DFT results

compound & space group & system & method & remark & result \\
\hline
MoO2Br2 on Br-precovered Mo(110) (5.3 Br/nm²) & - & surface cell area 1.12 nm² & rev-vdW-DF2 & this method missed its lab check on clean surfaces; the layer rearranges into a higher form than its reference, and a lower one may exist; it may split as it lands & adsorption energy penalty vs. the clean surface (positive = weaker binding) 1.85 eV \\
Σ61 (954)[-111] symmetric tilt grain boundary in bcc Ta & - & - & PBEsol + SOC + Landauer transport & the same calculation in r2SCAN missed its lab check; may depend on the cell's size & RA 0.514 fΩ m²; mean electron reflection probability 47.5 %; Landauer conductance per unit cross-sectional area 0.9252 ×10¹⁵ S/m² \\
interstitial C near the interfaces of SiO2 on 4H-SiC(0001) and (000-1) & - & 6.8 Å into the 4H-SiC from interface 1, the Si face, (0001), of 4H-SiC against SiO2, bonded to 1 C + 2 Si at charge +2, bonded to 1 C + 3 Si at charge -2, Fermi level at the VBM of 4H-SiC, against graphite & HSE & one site in one model; a lower state of another sort isn't counted; not checked against measurements & E^f (q = +2) 3.94 eV \\
SiO2 (amorphous) & - & reaction Si-O + CH3OH → Si-OCH3 + H-O of one molecule with one Si-O bond, single reaction site picked for a low TS: breaking bond 1.63 Å, first shell of attacked Si 4 O, first shell of leaving O 2 Si, angle at leaving atom 125° & transition-state theory on r²SCAN+rVV10 & not checked against measurements; a learned potential made the glass; may be several orders of magnitude too high; no tunnelling or back reaction & log10 rate coefficient (s⁻¹, molecule already at the bond, 25 °C) 6.6; decadic logarithm of the rate in s⁻¹, normalised per bond, with the dissolved molecules in equilibrium with 1 bar of gas at 25 °C 0.3 \\
SiMe3Cl adsorbed on Si(100)-(2×1), with one Cl on each dimer atom & - & molecularly adsorbed at 0.85 per nm² & RPA@PBEsol//r²SCAN+rVV10 & not checked against measurements & adsorbate binding energy Eb (more negative = stronger binding) -0.24 eV \\
MoAl4 & Cm, monoclinic & after r2SCAN structural relaxation, unit cell with c < a < b & r²SCAN + SOC + Boltzmann transport with a constant relaxation time & the same calculation in r2SCAN missed its lab check on Hall coefficients for a constant mean free path; the mean Hall coefficient's sign depends on the scattering that is assumed; so anisotropic that a polycrystal's value can lie far from the mean & ordinary Hall effect (OHE) coefficient averaged over orientations at 295 K (weak field, negative for electrons) -3.10 ×10⁻¹⁰ m³/C \\
amorphous HfO2 capped with amorphous La2O3 & - & model's 28 O atoms bonded to four La in the amorphous La2O3 in a stack & PBEsol on HSE06 geometries & atoms' shifts narrowly missed their lab check; one small model of the interface & average initial-state oxygen 1s core-level binding energy shift with respect to the mean line position within the amorphous La2O3 0.05 eV; minimum initial-state ΔBE(O 1s) vs. mean line in the a-La2O3 interior -0.14 eV; maximum O 1s binding-energy shift in the initial-state approximation, referenced to the mean in the amorphous La2O3 interior 0.33 eV \\
Pt2Si & I4/mmm, tetragonal & point defect Pt(i) & r²SCAN + transition-state theory with r²SCAN vibrations & this method missed its lab check on diffusion in compounds & log10 of the defect diffusion coefficient along the c axis in cm²/s at 300 °C -9.3 \\
bixbyite-structured In2O3 (111) surface without adsorbates & - & etch step CF4(g) → CF3 (on 1 O) + F (on 2 In) (CF4 breaking its C-F bond), 1.78 nm² surface cell & r²SCAN+rVV10 & - & shift in the cell's outward dipole moment in the adsorbed-product state, referenced to the surface before the step -0.27 e Å \\
bare ruthenium(0001) & - & reaction Hf(OtBu)4 → C16H35HfO4* + H* (by C-H scission; Hf(OtBu)4 = tetrakis(tert-butoxo)hafnium) at a full inhibitor layer of 3-hexyne (bound by hexyne → C6H9* + ½ H2; 3.2 per nm²), at a gas pressure of 10 Pa, in a 1.57 nm² simulation cell & transition-state theory on optB88-vdW//r²SCAN+rVV10 & not checked against measurements; an unconfirmed saddle; the inhibitors move aside, over an unknown barrier; with estimated vibrations & activation energy of the reaction from the adsorbed state, from the local Arrhenius slope at 250 °C 2.31 eV; log k (base 10, k in s⁻¹) for the surface reaction from the adsorbed state at 250 °C -10.9; log10(k_rev/s⁻¹) at 250 °C 6.2; log10 of the reaction probability at 250 °C -20.2 \\
the gas-phase dissociative electron attachment e⁻ + Ni(C2H4)(CO) → Ni(CO)⁻ + C2H4 & - & - & r²SCAN-D4//ωB97X-D3(BJ) & not checked against measurements & thermodynamic threshold (T = 0 K) 1.15 eV \\
layered hexagonal AlN co-doped with 8.33 cat% Zn and 8.33 cat% Hf, held flat & - & stress-free, Al40Zn4Hf4N48 SQS supercell, one configuration & GGA-PBEsol & not checked against measurements & ΔE relative to wurtzite 153.6 meV per formula unit \\
gas-phase dissociation SiMe3(OAc)⁺ → SiMe2(OAc)⁺ + CH3 & - & - & ωB97M-V//ωB97X-D3(BJ) & not checked against measurements & E_diss at 0 K 0.22 eV \\
gaseous ZrCl3(NC4H8)⁺ & - & doublet, cation of: trichloro(pyrrolidino)zirconium & ωB97X-D3(BJ) & - & central atom–ligand distance d(Zr–Cl) 2.286 Å; Zr-N internuclear distance 2.189 Å; smallest ∠(Cl–Zr–Cl) 115 degrees; maximum bond angle θ(Cl-Zr-Cl) 116 degrees; min ∠Cl-Zr-N 102 degrees; largest Cl–Zr–N bond angle 104 degrees \\
aqueous reaction of HF with Si(NH2)3–NHSi(NH2)3 (a molecular model of silicon nitride) to cleave the Si–N linkage & - & 3 additional explicit H₂O, etchant at 1 mol L⁻¹, associative reaction path & LC-ωPBE-D3(BJ)/SMD//B3LYP-D4 & this method missed its lab check & relative Gibbs energy of TS4 (Si-N bond breaking, 25 °C, separated reactants set to zero) -20.6 kJ/mol; product-complex free energy at 25 °C, referenced to the free reactants -75.6 kJ/mol \\
the (201)[010] symmetric tilt grain boundary in rutile TiO2 & - & - & HSE & not checked against measurements; may depend on the cell's size & W_sep 1.02 J/m² \\
Si44O66 model of amorphous SiOₓ with x = 1.5 & - & reaction Si-O + H2O → Si-OH + H-O of one molecule with one Si-O bond, single bond of length 1.65 Å chosen for a low saddle-point energy, nearest neighbours 3 O and 1 Si for the attacked Si and 2 Si for the leaving O, angle at the latter 121° & r²SCAN+rVV10 & barely checked against measurements; the glass is a bond-switching model; probably about 0.2 eV too low, to judge by coupled cluster on molecules; the highest of 2 saddles & saddle-point energy (isolated molecule + pristine glass taken as zero) 0.59 eV; barrier height from the molecule's lowest-energy configuration adjacent to the bond 1.14 eV \\
Al2O3 on As-terminated In0.5Ga0.5As(001) & - & As dangling bond (backed by one Al, one Ga and one In) (charge +1; 0.9 Å into the In0.5Ga0.5As from the interface; nearest its centre are As at 0.0 Å, As at 2.5 Å and Ga at 2.6 Å) in a stack & PBEsol on HSE06 geometries & atoms' shifts narrowly missed their lab check; one small model of the interface; the alloy is an ordered stand-in; atoms move off their sites; the defect has rebonded away from its first site & initial-state O 1s XPS shift produced by the defect at a single atomic site 3.1 Å from its center 0.43 eV; defect-induced O 1s core-level binding energy shift (initial-state approximation, mean of 2 atoms at 3.4 Å from the defect centre) 0.21 eV; initial-state O 1s XPS shift produced by the defect at a single atomic site 3.6 Å from its center 0.27 eV; initial-state Al 2p XPS shift produced by the defect at a single atomic site 3.8 Å from its center 0.34 eV; initial-state contribution to the defect-induced As 3d binding-energy shift ΔEB of an individual atom 4.0 Å from the defect center (algebraically 3rd highest of 3 distinct shifts at that distance) 0.05 eV; initial-state As 3d core-electron binding energy shift (ΔCEBE) induced by the defect on one atom lying 4.0 Å from its centre, the 2nd of 3 classes at that radius from highest to lowest value 0.15 eV \\
transition state of the gas-phase protolysis Ir(EtCp)(cod) + HCl → Ir(cod)Cl + EtCpH & - & singlet path; EtCpH: 1-ethylcyclopentadiene, cod: 1,5-cyclooctadiene & ωB97X-D3(BJ) & - & r(Ir–C) for the bond being broken 2.20 Å; MBO(Ir–C) for the breaking bond 1.83; r(H–Cl) for the bond being broken 1.95 Å; MBO(H–Cl) for the breaking bond 0.27; Ir···Cl separation in the nascent bond 3.50 Å; Mayer bond order of the developing iridium–chlorine bond 0.18 \\
β-Si3N4(0001) slab capped with 6.0 NH2/nm² and 6.0 NH/nm² & - & etch step (*N)2(*NH)Si(SH) + HF(g) → (*N)2(*NH)SiF + H2S(g) (HF replacing SH), 1.50 nm² surface cell & RPBE//r²SCAN+rVV10 & r2SCAN+rVV10 missed its lab check on barriers & ΔE‡ relative to the adsorbed reactants 1.96 eV; relative TS energy (separated reactants = 0) 1.73 eV; reverse barrier height measured from the adsorbed product state 2.83 eV \\
Rh(111) with a terrace F coverage of 9.1 nm⁻² & - & etch step *RhF2 + *F → RhF3(g) (the Rh is an adatom, and takes F from the terrace), 0.99 nm² surface cell & r²SCAN+rVV10 & not checked against measurements; r2SCAN+rVV10's magnetism here may be an artefact & ΔEr for forming the adsorbed products, before they desorb -0.07 eV; ΔE_reaction (product adsorbed, most stable form found) -0.26 eV \\
GaAs & - & point defect Ga(As), charge -1, spin 1/2, about C3v symmetry, nucleus: Ga with 4 Ga at 2.38 to 2.55 Å, part of the defect and with the most spin & HSE & - & Voronoi spin population of the atom 0.235 electrons; p-orbital spin population in the atom's PAW sphere 0.197 electrons; d-projected spin magnetization within the atom's PAW sphere 0.012 electrons \\
reaction Co(iPr-amd)2(g) + 3/2 Al(CH3)2Cl(g) → CoAl(s) + 1/2 AlCl3(g) + 17/6 CH3CHCH2(g) + 2 CH3CN(g) + 2 HCN(g) + 9/2 CH4(g) & - & iPr-amd: N,N'-diisopropylacetamidinate & ωB97M(2) with measured sublimation enthalpies and rev-vdW-DF2's formation energy of the solid & the same calculation in ωB97M-V missed its lab check & reaction enthalpy at 298 K 2.61 eV \\
interstitial N at the coincidence interface of RuAl(110) with Ta-terminated WC-type TaN(0001) & - & most stable interstitial site, one solute atom per 1.51 nm², matched at 6:10 surface cells, rotated by 24.7°, TaN strained by 1.6% and -0.5% & r²SCAN & not checked against measurements; an idealized interface, with no sites tried inside the TaN & segregation energy relative to an interstitial site in bulk RuAl (negative = favourable) -1.54 eV \\